First-principles data

A Si atom (bonded to 1 O at 1.59 Å and 2 Si at 2.31 to 2.33 Å; 0.0 Å from the defect's centre; 1.0 Å into the Si from the interface) at a Si dangling bond (backed by two Si and one O) (charge +1; 1.0 Å into the Si from the interface) in a stack of SiO2 on Si(001) under 1.5% biaxial tension was studied in HSE06 (remark: one small model of the interface), where its intrinsic-atomic-orbital (IAO) charge of Si (ground state) equals 0.88 e.